* InGaNAs [P3m1]: revPBE (remark: doubtful) mean Fermi velocity 3.456 10⁵ m/s
* CsCl-type AuLi: r2SCAN (remark: doubtful) mean Fermi velocity 9.611 10⁵ m/s